Simulation summary

## BaSr₂Pt₃H₁₂ [C2/c, monoclinic]
r2SCAN+rVV10 results
average volume per atom: 13 Å^3/atom

## MgNiO₂ [R3̄m, rhombohedral], (101̄4) surface plane
r2SCAN+U results
surface energy σ: 1.1 J/m^2